First-principles data

We ran TASK on a (100)-oriented surface of CsNaPo (P4/nmm, tetragonal) (5.4 Å film) (remark: doubtful: the result may have an error that comes from the set-up or the analysis) and found that its calculated band gap is 2.7 eV.
When a neutral In vacancy (VIn) in InSb₂O₄Br (P4/mmm, tetragonal) (32-atom cell, from the pure elements) is calculated with r2SCAN+D3(BJ), the formation energy E_f is 6.5 eV.
We ran vdW-DF2 on a (112̄0)-oriented surface of NaF₃ (R3̄m, rhombohedral) (5.6 Å film) and found that its E_surf is 0.3 J m⁻².
When BaCF (C2/m, monoclinic) is calculated with HSE06 hybrid DFT, the calculated max. energy gap near EF is 4.649 eV and the calculated energy gap between occupied and unoccupied states is 4.649 eV.
When NaFeO6I (P312) is calculated with vdW-DF2, the total magnetic moment per atom is 0.2 Bohr magnetons per atom.
We ran r2SCAN meta-GGA on a Sn-for-P substitution (SnP) in MgIn₂P₂ (P6₃/mmc, hexagonal) (1 in 16) and found that its lattice parameter a is 3.953 Å, its c lattice constant is 17.16 Å, its average distance from the dopant site to its 6 nearest neighbors is 2.861 Å and its atomic volume change ΔΩ/Ω0 is 1.725 %.
When a (110)-oriented surface of Ba₄SrAu₅ (P4/mmm, tetragonal) (5.5 Å film) is calculated with r2SCAN meta-GGA, the mean NN distance is 3.161 Å, the slab thickness between the outermost nuclei is 3.044 Å and the shortest interatomic distance is 3.057 Å.
When UCrO4 (P21/c) is calculated with DFT (PBEsol), the shortest interatomic distance is 1.914 Å.
We ran r2SCAN+D3(BJ) on a (112̄0)-oriented surface of AlB₂ (P6/mmm, hexagonal) (9.0 Å film) and found that its vacuum work function is 4.9 eV.
When a neutral Al interstitial in BaZnAl3 (I4mm) (45-atom cell) is calculated with rev-vdW-DF2, the DOS within ~0.4 eV of EF is 0.317 states/eV per atom.
We ran r2SCAN meta-GGA on La₂Rh₄ZnGe₃ (P4̄m2, tetragonal) and found that its DOS within ~0.4 eV of EF is 0.580 states/eV per atom.
We ran MACE-MPA-0 (machine-learned potential) on BaFeSi₃ (I4mm, tetragonal) and found that its VRH shear modulus G is 50.27 GPa, its Young's modulus (Voigt–Reuss–Hill average) is 130.4 GPa, its C11 is 172.5 GPa, its C12 is 58.11 GPa, its C13 is 80.16 GPa and its C33 is 187.2 GPa.